DFT results

[r²SCAN on HSE06 geometries] α-quartz SiO2 (P3221), C on Si's site, charge +1, spin 1/2, about C1 symmetry, nucleus: Si with 4 O at 1.61 to 1.62 Å, 3.49 Å from the atom with the most spin: net spin on the atom (in its Voronoi cell) = 0.000 electrons
[HSE06] diamond cubic Si (Fd-3m), Ga on Si's site next to Ga on Si's site, charge -1, spin 1/2, about D3d symmetry, nucleus: Si with 4 Si at 2.35 to 2.36 Å, 3.75 Å from the atom with the most spin, mean of 6 alike: net spin on the atom (in its Voronoi cell) = 0.029 electrons, net s spin on the atom (in its PAW sphere) = 0.002 electrons, net p spin on the atom (in its PAW sphere) = 0.011 electrons, net d spin on the atom (in its PAW sphere) = 0.001 electrons
[HSE06] Si2N2O (Cmc21), P on Si's site, charge -2, spin 1/2, about C1 symmetry, nucleus: P with 1 O at 1.63 Å and 1 N at 1.76 Å, part of the defect and with the most spin (remark: this charge is never the stable one): net spin on the atom (in its Voronoi cell) = 0.658 electrons, net s spin on the atom (in its PAW sphere) = 0.020 electrons, net p spin on the atom (in its PAW sphere) = 0.398 electrons, net d spin on the atom (in its PAW sphere) = 0.009 electrons
[DD-PBE0 on HSE06 geometries] wurtzite GaN (P63mc), Cu on Ga's site, charge -1, spin 1/2, about Cs symmetry, nucleus: Cu with 4 N at 1.96 to 2.05 Å, part of the defect and with the most spin: net spin on the atom (in its Voronoi cell) = 0.675 electrons
[HSE06] monoclinic HfO2, vacant Hf site (Va_Hf), charge -3, spin 1/2, about C1 symmetry, nucleus: Hf with 7 O at 2.06 to 2.22 Å, 3.17 Å from the atom with the most spin (remark: this charge is never the stable one): net spin on the atom (in its Voronoi cell) = -0.003 electrons, net d spin on the atom (in its PAW sphere) = -0.002 electrons
[DD-PBE0 on HSE06 geometries] zinc blende SiGe, vacancy–vacancy defect pair (Va_Ge–Va_Si), an ordered alloy, charge -2, spin 1, about Cs symmetry, nucleus: Si with 4 Ge at 2.40 to 2.44 Å, 4.33 Å from the atom with the most spin, mean of 4 alike: net spin on the atom (in its Voronoi cell) = 0.058 electrons
[r²SCAN on HSE06 geometries] β-SiC, Si-site B (B_Si), 3C polytype, charge 0, spin 1/2, about C3v symmetry, nucleus: Si with 4 C at 1.89 Å, 3.47 Å from the atom with the most spin, mean of 3 alike: net spin on the atom (in its Voronoi cell) = -0.001 electrons
[PBEsol on HSE06 geometries] Ge-I, vacancy–vacancy defect pair (Va_Ge–Va_Ge), at the measured lattice, charge -2, spin 1, about C2h symmetry, nucleus: Ge with 3 Ge at 2.49 to 2.51 Å, 3.35 Å from the atom with the most spin, mean of 2 alike (remark: the ground state is unsure; probably depends on the cell's size): net spin on the atom (in its Voronoi cell) = 0.051 electrons
[HSE06] β-Si3N4 (P63/m), C on N's site next to a vacancy of N, charge +1, spin 1/2, on the N site with 3 Si at a mean 1.74 Å and the N site with 3 Si at a mean 1.74 Å, about C1 symmetry, nucleus: Si with 2 N at 1.74 Å and 1 C at 1.85 Å, 1.85 Å from the atom with the most spin (remark: this charge is never the stable one): net spin on the atom (in its Voronoi cell) = 0.005 electrons, net s spin on the atom (in its PAW sphere) = -0.004 electrons, net p spin on the atom (in its PAW sphere) = -0.008 electrons, net d spin on the atom (in its PAW sphere) = 0.007 electrons
[DD-PBE0 on HSE06 geometries] monoclinic ZrO2 (P21/c), Cl on O's site next to a vacancy of O, charge -2, spin 1/2, on the O site with 4 Zr at a mean 2.21 Å and the O site with 3 Zr at a mean 2.09 Å, about C1 symmetry, nucleus: Zr with 7 O at 2.05 to 2.40 Å, 5.65 Å from the atom with the most spin: net spin on the atom (in its Voronoi cell) = -0.015 electrons
[PBEsol on HSE06 geometries] HfSiO4 (I41/amd, no. 141), antisite Si on the Hf sublattice (Si_Hf), charge +1, spin 1/2, about C1 symmetry, nucleus: Si with 4 O at 1.57 to 1.67 Å, 1.67 Å from the atom with the most spin (remark: a lower, rearranged state exists): net spin on the atom (in its Voronoi cell) = -0.011 electrons
[r²SCAN on HSE06 geometries] cubic Y2O3, vacant O site (Va_O), charge -1, spin 1/2, about C1 symmetry, nucleus: Y with 5 O at 2.28 to 2.30 Å, 4.0 Å from the atom with the most spin: net spin on the atom (in its Voronoi cell) = 0.126 electrons